First-principles data

Within RS-DDH, ordered Mg0.5Hg0.5Se (P-4m2, No. 115) is found to have a calculated energy gap of 1.37 eV. Li3Nb2VCo3Al3 (Imm2) was studied in DFT (LDA), where its enthalpy of formation equals -0.37 eV per atom. Ga4AsBi3 (I-42m, No. 121) was studied in DFT-r2SCAN (remark: without LO-TO splitting), where its highest optical phonon frequency at Γ equals 229 cm^-1. Within SevenNet-0 (machine-learned potential), CsKSb2SSe3 (P1) (-0.75% biaxial strain in the (001) plane) is found to have a strain energy Es of 0.202 meV atom⁻¹ and an average in-plane stress (σxx + σyy)/2 (tensile > 0) of -0.110 GPa. Within DFT-r2SCAN, Ba5In (P4/mmm, No. 123) (+1.2% biaxial strain parallel to (100)) is found to have a lowest Γ-point phonon frequency excluding acoustic modes (imaginary reported as negative) of 19.21 cm^-1. TaRu2 (P-6m2, No. 187) was studied in DFT-PBEsol, where its volume per atom equals 14.8 A^3/atom. Nb2Fe (P-3m1, No. 164) (same cell size and shape as Nb2Ru) was studied in MS2, where its net magnetic moment μ equals 0.28 μ_B/atom. W4TiC5 (Amm2) was studied in vdW-DF2, where its average DOS within approximately ±0.2 eV of the Fermi level equals 0.591 states/eV per atom.